According to PBE0-D3(BJ)/SMD//B3LYP-D4, the aqueous cleavage of the B-O bond of B(OH)2-OSi(OH)3 (a cluster model of borosilicate glass) by F⁻ (no further explicit waters, etchant at 1 mol/L, associative path) (remark: this method missed its lab check; with so few waters the separated reactants lie too high, so the etchant seems too reactive) has a Gibbs energy of the reactant complex relative to the separated reactants (25 °C) of -67.8 kJ/mol, a Gibbs energy of the first transition state relative to the separated reactants (B-F forms, 25 °C) of -27.0 kJ/mol, a Gibbs energy of the intermediate relative to the separated reactants (adduct, 25 °C) of -67.5 kJ/mol, a Gibbs energy of the second transition state relative to the separated reactants (B-O breaks, 25 °C) of 17.2 kJ/mol and a Gibbs energy of the product complex relative to the separated reactants (25 °C) of -36.5 kJ/mol.

According to ωB97M-V/C-PCM//B3LYP-D4, the oxidative reaction of the ClO⁻ ion with the Ge–Ge linkage of GeH(OH)2–GeH3 (a molecular model of germanium) in aqueous medium (3 additional explicit water molecules, 1 M etchant, stepwise oxidation) (remark: this method missed its lab check) has a Gibbs energy of the reactant complex relative to the separated reactants (25 °C) of 15.2 kJ/mol, a Gibbs energy of the intermediate relative to the separated reactants (adduct, 25 °C) of 23.4 kJ/mol, a Gibbs energy of the second transition state relative to the separated reactants (Ge-O forms, Ge-Ge breaks and O-Cl breaks, 25 °C) of 74.1 kJ/mol and a Gibbs energy of the product complex relative to the separated reactants (25 °C) of -356.9 kJ/mol.

According to r²SCAN-D4/SMD//B3LYP-D4, joint attack of aqueous HF and H3O⁺ on cluster-modeled low-k organosilicate (Si(OSiH3)(OH)2-CH3) with Si-C bond rupture (reactants plus 3 explicit H2O, preformed etchant complex conc. 1 M, associative mechanism) (remark: this method missed its lab check) has a Gibbs energy of the reactant complex relative to the separated reactants (25 °C) of 22.7 kJ/mol, a Gibbs energy of the first transition state relative to the separated reactants (Si-F forms and H transfer, 25 °C) of 51.2 kJ/mol, a Gibbs energy of the intermediate relative to the separated reactants (adduct, 25 °C) of 27.4 kJ/mol, a Gibbs energy of the second transition state relative to the separated reactants (Si-C breaks and 2 H transfers, 25 °C) of 147.0 kJ/mol and a Gibbs energy of the product complex relative to the separated reactants (25 °C) of -85.9 kJ/mol.

At the ωB97M-V/C-PCM//B3LYP-D4 level, the aqueous cleavage of the Si-O bond of Si(OH)F2-OH by HF2⁻ with NH4⁺ (3 further explicit waters, etchant at 1 mol/L, its parts already together, associative path) (remark: this method missed its lab check) shows a Gibbs energy of the reactant complex relative to the separated reactants (25 °C) of 8.9 kJ/mol, a Gibbs energy of the first transition state relative to the separated reactants (Si-F forms and H transfer, 25 °C) of 28.6 kJ/mol, a Gibbs energy of the first intermediate relative to the separated reactants (adduct, 25 °C) of -6.1 kJ/mol, a Gibbs energy of the second intermediate relative to the separated reactants (adduct, 25 °C) of 13.1 kJ/mol, a Gibbs energy of the third transition state relative to the separated reactants (Si-O breaks, 25 °C) of 26.6 kJ/mol and a Gibbs energy of the product complex relative to the separated reactants (25 °C) of -22.2 kJ/mol.

At the ωB97M-V/C-PCM//B3LYP-D4 level, HF-mediated Al–N bond scission in the AlN model cluster Al(NH2)2(NH3)-NHAl(NH2)2(NH3) in water (with 3 extra explicit water molecules and 1 M etchant, route where the new group first attaches to the metal) (remark: this method missed its lab check; includes the metal's uptake of water; the metal may hold too few waters; forms with a further bridge, which can be much lower, were left out) shows a Gibbs energy of the reactant complex relative to the separated reactants (25 °C) of -239.3 kJ/mol, a Gibbs energy of the first transition state relative to the separated reactants (Al-F forms, 25 °C) of -186.8 kJ/mol, a Gibbs energy of the intermediate relative to the separated reactants (with the bond whole and a new group other than water on the metal, 25 °C) of -239.9 kJ/mol, a Gibbs energy of the second transition state relative to the separated reactants (Al-N breaks, 25 °C) of -195.7 kJ/mol and a Gibbs energy of the product complex relative to the separated reactants (25 °C) of -259.3 kJ/mol.

According to r²SCAN-D4/SMD//B3LYP-D4, peracetic acid (PAA) oxidation of the Si–Si bond of the Si model cluster SiF3–SiH(SiH3)2 in aqueous solution (3 additional explicit water molecules, 1 M etchant, stepwise oxidation) (remark: this method missed its lab check) has a Gibbs energy of the reactant complex relative to the separated reactants (25 °C) of 24.9 kJ/mol, a Gibbs energy of the first transition state relative to the separated reactants (Si-O forms and H transfer, 25 °C) of 23.3 kJ/mol, a Gibbs energy of the intermediate relative to the separated reactants (adduct, 25 °C) of 7.1 kJ/mol, a Gibbs energy of the second transition state relative to the separated reactants (2 Si-O bonds form, Si-Si breaks and O-O breaks, 25 °C) of 5.5 kJ/mol and a Gibbs energy of the product complex relative to the separated reactants (25 °C) of -499.1 kJ/mol.

At the DLPNO-CCSD(T)/CBS//B3LYP-D4 plus ωB97M-V/SMD solvation level, the aqueous cleavage of the Si-Ge bond of Si(GeH3)(OH)2-GeH3 (a cluster model of SiGe) by HF (no further explicit waters, etchant at 1 mol/L, direct path with no adduct) (remark: this method missed its lab check) shows a Gibbs energy of the reactant complex relative to the separated reactants (25 °C) of 7.3 kJ/mol, a Gibbs energy of the transition state relative to the separated reactants (Si-F forms, Si-Ge breaks and H transfer, 25 °C) of 172.9 kJ/mol and a Gibbs energy of the product complex relative to the separated reactants (25 °C) of -115.7 kJ/mol.

According to ωB97M-V/SMD//B3LYP-D4, Si-O bond scission in Si(CH3)2(OH)-OSiH3 (low-k SiCOH cluster model) by aqueous F⁻ in the presence of NH4⁺ (reactants plus 3 explicit H2O, preformed etchant complex conc. 1 M, associative mechanism) (remark: this method missed its lab check) has a Gibbs energy of the reactant complex relative to the separated reactants (25 °C) of 20.8 kJ/mol, a Gibbs energy of the first transition state relative to the separated reactants (Si-F forms, 25 °C) of 63.6 kJ/mol, a Gibbs energy of the intermediate relative to the separated reactants (adduct, 25 °C) of 56.5 kJ/mol, a Gibbs energy of the second transition state relative to the separated reactants (Si-O breaks, 25 °C) of 73.3 kJ/mol and a Gibbs energy of the product complex relative to the separated reactants (25 °C) of 37.1 kJ/mol.

At the r²SCAN-D4/SMD//B3LYP-D4 level, the hydrolytic splitting of the Ge–Ge bond of the Ge model cluster Ge(GeH3)2(OH)-GeH3 in water with the help of H3PO4 (direct reaction in 1 M etchant without forming an adduct, 3 extra explicit solvent waters) (remark: this method missed its lab check) shows a Gibbs energy of the reactant complex relative to the separated reactants (25 °C) of 18.8 kJ/mol, a Gibbs energy of the first transition state relative to the separated reactants (Ge-O forms, Ge-Ge breaks and 2 H transfers, 25 °C) of 140.1 kJ/mol, a Gibbs energy of the intermediate relative to the separated reactants (with the bond broken and a new group on the center, 25 °C) of 127.5 kJ/mol and a Gibbs energy of the product complex relative to the separated reactants (25 °C) of 13.7 kJ/mol.

According to ωB97M-V/SMD//B3LYP-D4, the aqueous cleavage of the Si-O bond of Si(OH)2F-OSiH3 (a cluster model of SiO2) by HF (1 further explicit water, etchant at 1 mol/L, associative path) (remark: this method missed its lab check) has a Gibbs energy of the reactant complex relative to the separated reactants (25 °C) of 20.8 kJ/mol, a Gibbs energy of the first transition state relative to the separated reactants (Si-F forms and 2 H transfers, 25 °C) of 54.6 kJ/mol, a Gibbs energy of the first intermediate relative to the separated reactants (adduct, 25 °C) of 16.2 kJ/mol, a Gibbs energy of the second transition state relative to the separated reactants (2 H transfers, 25 °C) of 57.4 kJ/mol, a Gibbs energy of the second intermediate relative to the separated reactants (adduct, 25 °C) of 33.0 kJ/mol and a Gibbs energy of the product complex relative to the separated reactants (25 °C) of 10.8 kJ/mol.

At the PBE0-D3(BJ)/SMD//B3LYP-D4 level, the aqueous cleavage of the Si-N bond of SiF3-NHSiH3 (a cluster model of silicon nitride) by HF (2 further explicit waters, etchant at 1 mol/L, associative path) (remark: this method missed its lab check) shows a Gibbs energy of the reactant complex relative to the separated reactants (25 °C) of 28.2 kJ/mol, a Gibbs energy of the first transition state relative to the separated reactants (Si-F forms and H transfer, 25 °C) of 33.8 kJ/mol, a Gibbs energy of the first intermediate relative to the separated reactants (adduct, 25 °C) of 13.9 kJ/mol, a Gibbs energy of the second intermediate relative to the separated reactants (adduct, 25 °C) of -19.6 kJ/mol, a Gibbs energy of the third transition state relative to the separated reactants (Si-O forms, 25 °C) of -7.6 kJ/mol and a Gibbs energy of the third intermediate relative to the separated reactants (adduct, 25 °C) of -40.6 kJ/mol.

At the LC-ωPBE-D3(BJ)/SMD//B3LYP-D4 level, the aqueous cleavage of the Si-H bond of SiH(GeH3)2-H (a cluster model of SiGe) by NH2O⁻ (3 further explicit waters, etchant at 1 mol/L, associative path) (remark: this method missed its lab check) shows a Gibbs energy of the reactant complex relative to the separated reactants (25 °C) of 28.0 kJ/mol, a Gibbs energy of the intermediate relative to the separated reactants (adduct, 25 °C) of 12.1 kJ/mol, a Gibbs energy of the second transition state relative to the separated reactants (Si-H breaks and 2 H transfers, 25 °C) of 78.7 kJ/mol and a Gibbs energy of the product complex relative to the separated reactants (25 °C) of -38.1 kJ/mol.

According to LC-ωPBE-D3(BJ)/SMD//B3LYP-D4, the aqueous oxidation of the Si-C bond of Si(OH)2F-CH2SiH3 (a cluster model of SiC or SiCO) by H2O2 with F⁻ (3 further explicit waters, etchant at 1 mol/L, its parts already together, multistep oxidation) (remark: this method missed its lab check) has a Gibbs energy of the reactant complex relative to the separated reactants (25 °C) of 8.3 kJ/mol, a Gibbs energy of the first transition state relative to the separated reactants (Si-O forms and H transfer, 25 °C) of 52.1 kJ/mol, a Gibbs energy of the intermediate relative to the separated reactants (adduct, 25 °C) of 44.4 kJ/mol, a Gibbs energy of the second transition state relative to the separated reactants (C-O forms, Si-C breaks, O-O breaks and H transfer, 25 °C) of 167.1 kJ/mol and a Gibbs energy of the product complex relative to the separated reactants (25 °C) of -294.6 kJ/mol.

According to LC-ωPBE-D3(BJ)/SMD//B3LYP-D4, HF-mediated Mo–O bond scission in the MoO3 model cluster MoO2(OH)-OMoO2OH in water (with 6 extra explicit water molecules and 1 M etchant, route where the new group first attaches to the metal) (remark: this method missed its lab check; includes the metal's uptake of water; the metal may hold too few waters; forms with a further bridge, which can be much lower, were left out) has a Gibbs energy of the reactant complex relative to the separated reactants (25 °C) of 5.4 kJ/mol, a Gibbs energy of the first transition state relative to the separated reactants (Mo-F forms and H transfer, 25 °C) of 13.0 kJ/mol, a Gibbs energy of the first intermediate relative to the separated reactants (with the bond whole and a new group other than water on the metal, 25 °C) of -21.7 kJ/mol, a Gibbs energy of the second transition state relative to the separated reactants (H transfer, 25 °C) of 0.7 kJ/mol, a Gibbs energy of the second intermediate relative to the separated reactants (with the bond whole and a new group other than water on the metal, 25 °C) of -1.9 kJ/mol and a Gibbs energy of the third transition state relative to the separated reactants (Mo-O breaks, 25 °C) of 27.2 kJ/mol.

At the r²SCAN-D4/SMD//B3LYP-D4 level, the aqueous cleavage of the Si-O bond of Si(OH)F2-OH by HO2⁻ (keeping its O-O bond) (3 added explicit waters, c(etchant) = 1 mol/L, along the associative path) (remark: this method missed its lab check) shows a Gibbs energy of the reactant complex relative to the separated reactants (25 °C) of -37.6 kJ/mol, a Gibbs energy of the first transition state relative to the separated reactants (Si-O forms, 25 °C) of 0.8 kJ/mol, a Gibbs energy of the intermediate relative to the separated reactants (adduct, 25 °C) of -37.2 kJ/mol, a Gibbs energy of the second transition state relative to the separated reactants (Si-O breaks and H transfer, 25 °C) of 31.3 kJ/mol and a Gibbs energy of the product complex relative to the separated reactants (25 °C) of -14.3 kJ/mol.

At the DLPNO-CCSD(T)/CBS//B3LYP-D4 plus ωB97M-V/SMD solvation level, Si-N bond breaking by acid hydrolysis (H3O⁺ in water, Si3N4 cluster model Si(OH)3-NHSiH3) (2 added explicit waters, c(etchant) = 1 mol/L, along the associative path) (remark: this method missed its lab check) shows a Gibbs energy of the reactant complex relative to the separated reactants (25 °C) of 13.2 kJ/mol, a Gibbs energy of the first transition state relative to the separated reactants (Si-O forms, 25 °C) of 23.4 kJ/mol, a Gibbs energy of the intermediate relative to the separated reactants (adduct, 25 °C) of 5.1 kJ/mol, a Gibbs energy of the second transition state relative to the separated reactants (Si-N breaks and H transfer, 25 °C) of 38.3 kJ/mol and a Gibbs energy of the product complex relative to the separated reactants (25 °C) of -46.4 kJ/mol.

According to ωB97M-V/C-PCM//B3LYP-D4, the cleavage of the Si–H bond in the SiH2(GeH3)–H cluster model of SiGe by NH2O⁻ in aqueous solution (3 added explicit waters, c(etchant) = 1 mol/L, along the associative path) (remark: this method missed its lab check) has a Gibbs energy of the reactant complex relative to the separated reactants (25 °C) of 37.2 kJ/mol, a Gibbs energy of the intermediate relative to the separated reactants (adduct, 25 °C) of -6.6 kJ/mol, a Gibbs energy of the second transition state relative to the separated reactants (Si-H breaks and H transfer, 25 °C) of 64.7 kJ/mol and a Gibbs energy of the product complex relative to the separated reactants (25 °C) of -62.5 kJ/mol.

At the ωB97M-V/C-PCM//B3LYP-D4 level, aqueous Ge–Si hydrolysis (cluster: GeH(OH)2-SiH3, model for: SiGe, reagent: H2O, assisting species: H3PO4) (direct reaction in 1 M etchant without forming an adduct, 3 extra explicit solvent waters) (remark: this method missed its lab check) shows a Gibbs energy of the reactant complex relative to the separated reactants (25 °C) of 4.9 kJ/mol, a Gibbs energy of the first transition state relative to the separated reactants (Ge-O forms, Ge-Si breaks and H transfer, 25 °C) of 170.1 kJ/mol, a Gibbs energy of the intermediate relative to the separated reactants (with the bond broken and a new group on the center, 25 °C) of 162.7 kJ/mol, a Gibbs energy of the second transition state relative to the separated reactants (2 H transfers, 25 °C) of 180.3 kJ/mol and a Gibbs energy of the product complex relative to the separated reactants (25 °C) of -16.4 kJ/mol.

At the PBE0-D3(BJ)/SMD//B3LYP-D4 level, the cleavage of the Si–Si bond in the Si cluster model SiF3-SiH2OH by aqueous HF2⁻ (3 added explicit waters, c(etchant) = 1 mol/L, along the associative path) (remark: this method missed its lab check) shows a Gibbs energy of the reactant complex relative to the separated reactants (25 °C) of 11.5 kJ/mol, a Gibbs energy of the first transition state relative to the separated reactants (Si-F forms, 25 °C) of 12.3 kJ/mol, a Gibbs energy of the first intermediate relative to the separated reactants (adduct, 25 °C) of -24.7 kJ/mol, a Gibbs energy of the second transition state relative to the separated reactants (Si-F forms and H transfer, 25 °C) of 4.0 kJ/mol, a Gibbs energy of the second intermediate relative to the separated reactants (adduct, 25 °C) of -2.9 kJ/mol and a Gibbs energy of the third transition state relative to the separated reactants (Si-Si breaks, 25 °C) of 45.5 kJ/mol.

At the ωB97M-V/C-PCM//B3LYP-D4 level, the oxidation of the Si-Si linkage in SiH2(SiH3)-SiH3 (a molecular model of silicon) in aqueous media with H2O2 as the oxidant ([etchant] = 1 mol/L, no additional explicit waters, single-step oxidation) (remark: this method missed its lab check) shows a Gibbs energy of the reactant complex relative to the separated reactants (25 °C) of 30.9 kJ/mol, a Gibbs energy of the transition state relative to the separated reactants (2 Si-O bonds form, Si-Si breaks and O-O breaks, 25 °C) of 169.2 kJ/mol and a Gibbs energy of the product complex relative to the separated reactants (25 °C) of -477.6 kJ/mol.

According to r²SCAN-D4/SMD//B3LYP-D4, HF-mediated Ti–O bond scission in the TiO2 model cluster Ti(OH)F2-OTi(OH)3 in water (with 3 extra explicit water molecules and 1 M etchant, route where the new group first attaches to the metal) (remark: this method missed its lab check; includes the metal's uptake of water; the metal may hold too few waters; forms with a further bridge, which can be much lower, were left out) has a Gibbs energy of the reactant complex relative to the separated reactants (25 °C) of -27.3 kJ/mol, a Gibbs energy of the first transition state relative to the separated reactants (Ti-F forms and H transfer, 25 °C) of 2.1 kJ/mol, a Gibbs energy of the intermediate relative to the separated reactants (with the bond whole and a new group other than water on the metal, 25 °C) of -63.3 kJ/mol and a Gibbs energy of the product complex relative to the separated reactants (25 °C) of -33.8 kJ/mol.

At the LC-ωPBE-D3(BJ)/SMD//B3LYP-D4 level, the aqueous cleavage of the Si-O bond of SiF3-OAl(OH)3⁻ (a cluster model of a silicate of Al) by water (helped by H3PO4) (3 added explicit waters, c(etchant) = 1 mol/L, along the associative path) (remark: this method missed its lab check; includes the metal's uptake of water; the metal may hold too few waters; forms with a further bridge, which can be much lower, were left out) shows a Gibbs energy of the reactant complex relative to the separated reactants (25 °C) of -4.4 kJ/mol, a Gibbs energy of the first transition state relative to the separated reactants (Si-O forms and H transfer, 25 °C) of 24.9 kJ/mol, a Gibbs energy of the first intermediate relative to the separated reactants (adduct, 25 °C) of -5.4 kJ/mol, a Gibbs energy of the second transition state relative to the separated reactants (2 H transfers, 25 °C) of 0.6 kJ/mol, a Gibbs energy of the second intermediate relative to the separated reactants (adduct, 25 °C) of -7.6 kJ/mol and a Gibbs energy of the third transition state relative to the separated reactants (Si-O forms, 25 °C) of 23.3 kJ/mol.

According to r²SCAN-D4/SMD//B3LYP-D4, H3PO4-mediated Si–O bond scission in the SiO2 model cluster Si(OH)2F-OSi(OH)3 in water (etchant 1 mol dm⁻³, 1 additional explicit solvent water, associative mechanism) (remark: this method missed its lab check) has a Gibbs energy of the reactant complex relative to the separated reactants (25 °C) of -7.4 kJ/mol, a Gibbs energy of the first intermediate relative to the separated reactants (adduct, 25 °C) of 14.3 kJ/mol, a Gibbs energy of the second transition state relative to the separated reactants (H transfer, 25 °C) of 41.5 kJ/mol, a Gibbs energy of the second intermediate relative to the separated reactants (adduct, 25 °C) of 45.9 kJ/mol, a Gibbs energy of the third transition state relative to the separated reactants (Si-O breaks, 25 °C) of 49.9 kJ/mol and a Gibbs energy of the product complex relative to the separated reactants (25 °C) of 13.9 kJ/mol.

According to r²SCAN-D4/SMD//B3LYP-D4, H3PO4-mediated W–O bond scission in the WO3 model cluster WO2(OH)-OWO2OH in water (without additional explicit water molecules, etchant 1 mol L⁻¹, route in which the metal binds the incoming group first) (remark: this method missed its lab check; includes the metal's uptake of water; the metal may hold too few waters; forms with a further bridge, which can be much lower, were left out) has a Gibbs energy of the reactant complex relative to the separated reactants (25 °C) of -14.6 kJ/mol, a Gibbs energy of the first transition state relative to the separated reactants (W-O forms, 25 °C) of -5.6 kJ/mol, a Gibbs energy of the first intermediate relative to the separated reactants (with the bond whole and a new group other than water on the metal, 25 °C) of -23.3 kJ/mol, a Gibbs energy of the second transition state relative to the separated reactants (W-O forms, 25 °C) of -7.6 kJ/mol, a Gibbs energy of the second intermediate relative to the separated reactants (with the bond whole and a new group other than water on the metal, 25 °C) of -19.0 kJ/mol and a Gibbs energy of the product complex relative to the separated reactants (25 °C) of 6.8 kJ/mol.